Crystal & Theory & Energy relative to the P6422 structure [meV/atom] \\
\hline
low cristobalite (silica) & DFT (PBE) & -9.91 \\